DFT results

formula & case & functional & remark & result \\
\hline
amorphous In-Ga-Zn oxide (In:Ga:Zn = 5:1:3) & O atom (bonded to 2 In and 2 Zn; 3.88 Å from the defect) at an O vacancy holding one H (charge -1; as H on metal; the missing O was bonded to 2 In and 2 Zn; nearest metals In at 1.6 Å, In at 2.0 Å, Zn at 2.1 Å, Zn at 3.2 Å and Zn at 3.5 Å) & HSE06 on r2SCAN geometries & such values missed their lab check; a learned potential made the glass; metals trap two of the electrons, and in HSE06 such forms are almost never as stable as charge +1; the sign means little, as η is near 1 & ¹⁷O QCC (C_Q) 1.94 MHz \\
amorphous In-Zn mixed oxide with a molar In-to-Zn ratio of 2:1 & O atom (bonded to 3 In and 1 Zn; 3.55 Å from the defect) at interstitial H (charge -1; as H on metal; nearest metals Zn at 1.6 Å, Zn at 2.4 Å, In at 2.7 Å, In at 3.3 Å and In at 3.4 Å) & LAK on r2SCAN geometries & such values missed their lab check; a learned potential made the glass; usually not the lowest form at this charge; the sign means little, as η is near 1 & ¹⁷O QCC (C_Q) -1.43 MHz \\
amorphous Ga-Zn mixed oxide with a molar Ga-to-Zn ratio of 1:2 & O atom (bonded to 4 Zn; 3.02 Å from the defect) at an O vacancy (charge +2; the missing O was bonded to 1 Ga and 2 Zn; nearest metals Ga at 1.9 Å, Zn at 2.6 Å, Zn at 3.0 Å, Ga at 3.0 Å and Zn at 3.6 Å) & LAK on r2SCAN geometries & such values missed their lab check; a learned potential made the glass & ¹⁷O QCC (C_Q) -1.22 MHz \\
amorphous In-Ga mixed oxide with a molar In-to-Ga ratio of 3:1 & O atom (bonded to 3 In; 2.62 Å from the defect) at an O vacancy (charge 0; the missing O was bonded to 2 In and 2 Ga; nearest metals Ga at 1.7 Å, In at 2.3 Å, Ga at 2.4 Å, In at 2.5 Å and Ga at 3.5 Å) & r2SCAN & such values missed their lab check; a learned potential made the glass; the structure isn't a minimum in HSE06; it may ionize in a larger cell & ¹⁷O QCC (C_Q) 4.59 MHz; EFG asymmetry parameter η 0.29 \\
amorphous Ga-Zn mixed oxide with a molar Ga-to-Zn ratio of 5:1 & O atom (bonded to 3 Ga; 3.43 Å from the defect) at an O vacancy (charge +2; the missing O was bonded to 3 Ga; nearest metals Ga at 1.8 Å, Ga at 2.4 Å, Ga at 2.6 Å, Ga at 2.9 Å and Ga at 3.3 Å) & HSE06 on r2SCAN geometries & such values missed their lab check; a learned potential made the glass; includes a lasting rearrangement of the glass & ¹⁷O QCC (C_Q) 5.37 MHz \\
amorphous In-Ga-Zn oxide (In:Ga:Zn = 1:3:2) & O atom (bonded to 1 In and 2 Ga at 1.85 to 2.34 Å), defect-free, quenched sample 6 & r2SCAN & such values missed their lab check; a learned potential made the glass & ¹⁷O QCC (C_Q) 5.14 MHz; EFG asymmetry parameter η 0.37 \\
amorphous In-Ga-Zn oxide (In:Ga:Zn = 2:1:2) & O atom (bonded to 1 In, 1 Ga and 1 Zn; 2.90 Å from the defect) at an O vacancy holding two H (charge 0; as two H on metals; the missing O was bonded to 1 In, 1 Ga and 1 Zn; nearest metals Ga at 1.7 Å, Zn at 2.1 Å, In at 2.2 Å, Zn at 3.4 Å and Ga at 3.5 Å) & LAK on r2SCAN geometries & such values missed their lab check; a learned potential made the glass & ¹⁷O QCC (C_Q) 4.14 MHz \\
In-Ga-Zn oxide (amorphous, 2:1:3 metal atomic ratio) & O atom (bonded to 1 In and 3 Zn; 3.37 Å from the defect) at an O vacancy (charge +2; the missing O was bonded to 1 In, 1 Ga and 2 Zn; nearest metals Zn at 2.1 Å, Zn at 2.3 Å, In at 2.4 Å, Ga at 2.4 Å and Zn at 3.3 Å) & LAK on r2SCAN geometries & such values missed their lab check; a learned potential made the glass & ¹⁷O QCC (C_Q) 2.47 MHz \\
amorphous In-Ga mixed oxide with a molar In-to-Ga ratio of 1:5 & O atom (bonded to 3 Ga; 3.74 Å from the defect) at an O vacancy holding two H (charge +2; as one H on metal and a hydroxyl; the missing O was bonded to 1 In and 2 Ga; nearest metals Ga at 1.8 Å, Ga at 1.9 Å, In at 2.5 Å, Ga at 3.2 Å and Ga at 3.6 Å) & r2SCAN & such values missed their lab check; a learned potential made the glass & ¹⁷O QCC (C_Q) 5.68 MHz; EFG asymmetry parameter η 0.56 \\
In-Ga-Zn oxide (amorphous, 1:3:6 metal atomic ratio) & O atom (bonded to 1 Ga and 2 Zn at 1.83 to 2.02 Å), defect-free, quenched sample 6 & r2SCAN & such values missed their lab check; a learned potential made the glass & ¹⁷O QCC (C_Q) 4.99 MHz; EFG asymmetry parameter η 0.74 \\
In-Ga-Zn oxide (amorphous, 1:2:1 metal atomic ratio) & O atom (bonded to 1 In and 2 Ga; 3.17 Å from the defect) at interstitial H (charge -1; as a hydroxyl; nearest metals Zn at 2.2 Å, Ga at 2.2 Å, In at 2.7 Å, Zn at 2.8 Å and Ga at 3.1 Å) & HSE06 on r2SCAN geometries & such values missed their lab check; a learned potential made the glass; metals trap two of the electrons, and in HSE06 such forms are almost never as stable as charge +1 & ¹⁷O QCC (C_Q) 6.09 MHz \\
amorphous form of InGaZnO4 & O atom (bonded to 3 In and 1 Zn; 2.53 Å from the defect) at an O vacancy with one H 3.4 Å away (charge -1; as H on metal; the missing O was bonded to 3 In and 1 Ga; the metals nearest to the vacant site are Ga at 1.5 Å, Zn at 1.9 Å, Ga at 2.2 Å, Zn at 3.2 Å and Ga at 3.3 Å) & r2SCAN & such values missed their lab check; a learned potential made the glass; metals trap two of the electrons, and in HSE06 such forms are almost never as stable as charge +1 & ¹⁷O QCC (C_Q) 3.06 MHz; EFG asymmetry parameter η 0.60 \\
amorphous Ga-Zn oxide (Ga:Zn = 2:1) & O atom (neighbours Ga at 1.82 Å (which has 4 O), Zn at 1.92 Å (4 O), Zn at 1.94 Å (5 O); 2.74 Å from the defect) at interstitial H (charge -1; as H on metal; nearest metals Ga at 1.6 Å, Ga at 2.7 Å, Zn at 2.8 Å, Zn at 3.0 Å and Ga at 3.0 Å) & r2SCAN & such values missed their lab check; a learned potential made the glass; usually not the lowest form at this charge; includes a lasting rearrangement of the glass & ¹⁷O QCC (C_Q) 3.91 MHz; EFG asymmetry parameter η 0.53 \\
In-Ga-Zn oxide (amorphous, 3:2:1 metal atomic ratio) & O atom (bonded to 3 In and 1 Zn at 2.04 to 2.26 Å), defect-free, quenched sample 6 & r2SCAN & such values missed their lab check; a learned potential made the glass; the sign means little, as η is near 1 & ¹⁷O QCC (C_Q) 1.93 MHz; EFG asymmetry parameter η 0.98 \\
amorphous Ga-Zn mixed oxide with a molar Ga-to-Zn ratio of 1:5 & O atom (bonded to 4 Zn at 1.92 to 2.03 Å), defect-free, quenched sample 3 & HSE06 on r2SCAN geometries & such values missed their lab check; a learned potential made the glass & ¹⁷O QCC (C_Q) 1.71 MHz \\
amorphous In-Ga-Zn oxide (In:Ga:Zn = 2:3:1) & O atom (bonded to 3 In and 1 Ga; 3.54 Å from the defect) at an O vacancy (charge +2; the missing O was bonded to 2 Ga and 1 Zn; nearest metals Zn at 2.2 Å, In at 2.5 Å, Ga at 2.7 Å, Ga at 3.0 Å and Zn at 3.2 Å) & HSE06 on r2SCAN geometries & such values missed their lab check; a learned potential made the glass; the sign means little, as η is near 1 & ¹⁷O QCC (C_Q) 3.05 MHz \\
amorphous In-Ga mixed oxide with a molar In-to-Ga ratio of 1:2 & O atom (bonded to 3 Ga; to 1 In and 3 Ga without the defect; 2.53 Å from the defect) at an O vacancy (charge 0; the missing O was bonded to 3 Ga; nearest metals Ga at 1.6 Å, Ga at 1.7 Å, Ga at 2.3 Å, Ga at 2.9 Å and Ga at 3.1 Å) & r2SCAN & such values missed their lab check; a learned potential made the glass & ¹⁷O QCC (C_Q) 4.57 MHz; EFG asymmetry parameter η 0.66 \\
amorphous In-Ga mixed oxide with a molar In-to-Ga ratio of 1:1 & O atom (bonded to 2 In and 1 Ga at 1.86 to 2.27 Å), defect-free, quenched sample 5 & r2SCAN & such values missed their lab check; a learned potential made the glass & ¹⁷O QCC (C_Q) 5.07 MHz; EFG asymmetry parameter η 0.87 \\
amorphous In-Zn mixed oxide with a molar In-to-Zn ratio of 5:1 & O atom (bonded to 4 In at 2.13 to 2.40 Å) (the lower in coupling of 2 such), defect-free, quenched sample 5 & r2SCAN & such values missed their lab check; a learned potential made the glass & ¹⁷O QCC (C_Q) 2.15 MHz; EFG asymmetry parameter η 0.30 \\
amorphous In-Zn oxide (In:Zn = 1:3) & O atom (bonded to 1 In and 3 Zn; 3.79 Å from the defect) at two interstitial H from a split H2 (charge 0; as one H on metal and a hydroxyl; the metals nearest to either H are Zn at 1.6 Å, Zn at 2.3 Å, Zn at 2.4 Å, Zn at 2.4 Å and Zn at 2.6 Å) & LAK on r2SCAN geometries & such values missed their lab check; a learned potential made the glass & ¹⁷O QCC (C_Q) 0.75 MHz \\
amorphous In-Zn mixed oxide with a molar In-to-Zn ratio of 1:2 & O atom (bonded to 1 In and 3 Zn; 3.81 Å from the defect) at interstitial H (charge +1; as a hydroxyl; nearest metals Zn at 2.3 Å, Zn at 2.4 Å, Zn at 2.5 Å, In at 2.6 Å and Zn at 2.7 Å) & HSE06 on r2SCAN geometries & such values missed their lab check; a learned potential made the glass; includes a lasting rearrangement of the glass & ¹⁷O QCC (C_Q) -2.48 MHz \\
amorphous form of In2O3 & O atom (bonded to 3 In; to 4 In without the defect; 3.94 Å from the defect) at two interstitial H from a split H2 (charge 0; as one H on metal and a hydroxyl; the metals nearest to either H are In at 1.9 Å, In at 2.1 Å, In at 2.6 Å, In at 2.6 Å and In at 3.1 Å) & HSE06 on r2SCAN geometries & such values missed their lab check; a learned potential made the glass; includes a lasting rearrangement of the glass & ¹⁷O QCC (C_Q) 5.42 MHz \\
amorphous In-Ga mixed oxide with a molar In-to-Ga ratio of 2:1 & O atom (bonded to 1 In and 2 Ga; 3.24 Å from the defect) at an O vacancy holding one H (charge -1; as H on metal; the missing O was bonded to 2 In and 2 Ga; nearest metals In at 1.9 Å, Ga at 2.1 Å, In at 2.2 Å, Ga at 2.3 Å and Ga at 3.4 Å) & HSE06 on r2SCAN geometries & such values missed their lab check; a learned potential made the glass; it may ionize in a larger cell; metals trap two of the electrons, and in HSE06 such forms are almost never as stable as charge +1; includes a lasting rearrangement of the glass & ¹⁷O QCC (C_Q) 4.99 MHz \\
amorphous Ga-Zn mixed oxide with a molar Ga-to-Zn ratio of 1:1 & O atom (bonded to 1 Ga and 2 Zn; 3.13 Å from the defect) at an O vacancy holding one H (charge +1; as H on metal; the missing O was bonded to 1 Ga and 3 Zn; nearest metals Zn at 2.0 Å, Zn at 2.0 Å, Ga at 2.1 Å, Zn at 2.1 Å and Ga at 3.2 Å) & r2SCAN & such values missed their lab check; a learned potential made the glass & ¹⁷O QCC (C_Q) 4.51 MHz; EFG asymmetry parameter η 0.71 \\
In-Ga-Zn oxide (amorphous, 3:1:1 metal atomic ratio) & O atom (bonded to 3 In and 1 Zn; 2.58 Å from the defect) at an O vacancy (charge +2; the missing O was bonded to 2 In, 1 Ga and 1 Zn; nearest metals Zn at 2.3 Å, In at 2.5 Å, In at 2.7 Å, Ga at 2.9 Å and In at 3.1 Å) & r2SCAN & such values missed their lab check; a learned potential made the glass & ¹⁷O QCC (C_Q) 3.54 MHz; EFG asymmetry parameter η 0.19 \\
amorphous In-Zn mixed oxide with a molar In-to-Zn ratio of 1:5 & O atom (bonded to 1 In and 3 Zn; 2.90 Å from the defect) at an O vacancy (charge 0; the missing O was bonded to 2 In and 2 Zn; nearest metals In at 1.5 Å, Zn at 2.0 Å, In at 2.5 Å, Zn at 2.5 Å and Zn at 3.3 Å) & LAK on r2SCAN geometries & such values missed their lab check; a learned potential made the glass; includes a lasting rearrangement of the glass & ¹⁷O QCC (C_Q) -2.87 MHz \\
amorphous form of Ga2O3 & O atom (bonded to 2 Ga; to 3 Ga without the defect; 2.53 Å from the defect) at an O vacancy (charge +2; the missing O was bonded to 3 Ga; nearest metals Ga at 2.4 Å, Ga at 2.5 Å, Ga at 2.7 Å, Ga at 3.1 Å and Ga at 3.7 Å) & LAK on r2SCAN geometries & such values missed their lab check; a learned potential made the glass; includes a lasting rearrangement of the glass & ¹⁷O QCC (C_Q) 4.66 MHz \\